DFT results

We ran HSE12s on a (110)-oriented BaCaZn surface in P4/nmm (film thickness 5.4 Å) and found that its theoretical VBM–CBM gap is 0.00 eV.

We ran DFT (PBEsol) on the $\mathrm{v_{Ga}}$[0] defect (site 1 of 2) in Al$_{3}$Ga$_{2}$N$_{8}$Sc$_{3}$ in P3m1 (periodic cell with 64 atoms) and found that its net magnetic moment of the simulation cell (spin only) is 2.999 μB and its highest spin magnetic moment among all atomic sites is 0.535 μB.

When Cs2RbI3 in Immm is calculated with HSE06 hybrid DFT, the mean atomic volume is 57.1 A^3/atom.

When C$_{3}$Mo$_{2}$Nb in P$\bar{6}$2c is calculated with SevenNet-l3i5 (machine-learned potential), the E$_{f}$ is -0.14 eV atom⁻¹.

We ran DFT (PBEsol) on the $\mathrm{Nb_{Si}}$ defect in alpha-C$_{2}$SiTi$_{3}$ (1 out of 8) and found that its near-Fermi-level density of states (DOS, window half-width ≈ 0.4 eV) is 0.356 states/eV per atom.

We ran HISS on the (100) surface of Lu2Au2In in P4/mbm (11.6 Å film) (remark: doubtful: it includes the strain energy of another functional's geometry) and found that its surface formation energy is 1.45 J/m².

When the $\mathrm{W_{Sc}}$ defect (next to 8 Sc and 4 Y) in Sc$_{3}$Y$_{2}$ in I4/mmm (1 out of 15) is calculated with DFT (PBEsol), the a is 3.347 Å, the c-axis length is 22.94 Å, the mean dopant-site bond length (CN = 12) is 3.144 Å and the relative variation of the volume per atom is -2.588 %.

We ran HSE06 hybrid DFT on the (11-20) surface of Cd2HgSSe2 in P3m1 (4.3 Å film) and found that its surface formation energy is 0.21 J/m².

We ran r2SCAN meta-GGA on a neutral Se interstitial in Sr2Cu3Se2O2 in I4/mmm (36-atom cell) (remark: doubtful: a missing or small moment may come from starting with too little spin, or none) and found that its near-Fermi-level density of states (DOS, window half-width ≈ 0.4 eV) is 0.316 states/eV per atom.

We ran DFT-LDA on a (001)-oriented BaSe$_{3}$ surface in Cmcm (film thickness 11.7 Å) and found that its conduction band minimum below the vacuum level is 4.16 eV.

When Li substituting for Ag (site 3 of 5) in PdAg5Sn2 in P3m1 (20% Li) is calculated with r2SCAN meta-GGA, the a is 3.107 Å, the c-axis length is 18.05 Å, the mean dopant-site bond length (CN = 12) is 2.993 Å and the relative variation of the volume per atom is -1.107 %.

When the $\mathrm{O_{N}}$ defect in NTa$_{2}$Zr in P4/nmm (1 out of 8) is calculated with r2SCAN meta-GGA, the near-Fermi-level density of states (DOS, window half-width ≈ 0.4 eV) is 0.671 states/eV per atom.

We ran MACE-MPA-0 (machine-learned potential) on the $\mathrm{v_{Al}}$[0] defect (next to 3 Ag and 9 Al) in Ag$_{2}$Al$_{3}$ in R$\bar{3}$m (aluminum-rich, 35 atoms/cell) and found that its E$_{f}$ is 0.60 eV.

When MgPb$_{2}$S$_{4}$Sn in P$\bar{1}$ is calculated with HSE06 hybrid DFT, the a is 4.048 Å, the cell parameter along the b axis is 7.095 Å, the c-axis length is 7.064 Å, the theoretical density is 5.959 g/cm3, the average nearest-neighbour interatomic distance is 2.733 Å and the average bond length from S to its 6 closest atoms is 2.886 Å.

We ran BEEF-vdW on the $\mathrm{Zr_{La}}$ defect in FeLa$_{2}$O$_{6}$Sn in R$\bar{3}$ (1 out of 6) (remark: not the ground state) and found that its net magnetic moment of the simulation cell (spin only) is 13 μB and its highest spin magnetic moment among all atomic sites is 3.879 μB.

We ran DFT-LDA on the (11-20) surface of Y4CuZn2Ga in R-3m (9.9 Å film) and found that its E$_{vac}$ − E$_{F}$ is 3.68 eV.

We ran r2SCAN meta-GGA on a (101)-oriented Fe$_{3}$Ta$_{2}$Zr surface in P4/mmm (film thickness 11.6 Å) and found that its surface formation energy is 2.66 J/m².

We ran HSE06 hybrid DFT on the $\mathrm{Gd_{Sr}}$ defect in K2NiF4-type O$_{4}$Sr$_{2}$Ti (1 out of 10) (remark: doubtful) and found that its net magnetic moment of the simulation cell (spin only) is 6.5 μB and its highest spin magnetic moment among all atomic sites is 6.937 μB.

When a neutral Mg-on-Ni antisite in MgLaNi4 in F-43m (24-atom cell, from the pure elements) is calculated with PET-OMat-S (machine-learned potential), the E$_{f}$ is 0.64 eV.

When a (11$\bar{2}$0)-oriented GeS$_{2}$Sc$_{3}$ surface in P$\bar{3}$m1 (film thickness 7.4 Å) is calculated with SG4, the theoretical VBM–CBM gap is 0.00 eV.

We ran DFT (PBEsol) on a (311)-oriented GeMn$_{3}$ surface in Pm$\bar{3}$m (film thickness 5.4 Å) (remark: doubtful) and found that its near-Fermi-level density of states (DOS, window half-width ≈ 0.2 eV) is 1.015 states/eV per atom, its spin polarization near the Fermi level is 11.64 % and its highest spin magnetic moment among all atomic sites is 3.215 μB.

When the (001) surface of TiPd4 in I4/m (5.8 Å film) is calculated with r2SCAN meta-GGA, the E$_{vac}$ − E$_{F}$ is 4.41 eV.

When the $\mathrm{v_{N}}$[0] defect (site 7 of 8) in HfN$_{8}$Nb$_{5}$Ta$_{2}$ in P1 (periodic cell with 32 atoms) is calculated with r2SCAN meta-GGA, the near-Fermi-level density of states (DOS, window half-width ≈ 0.4 eV) is 0.361 states/eV per atom.

When the $\mathrm{Li_{i}}$[0] defect in AgCsF$_{6}$Pb in P312 (27-atom cell, chemical potentials of the pure elements) is calculated with r2SCAN+rVV10, the E$_{f}$ is -3.55 eV.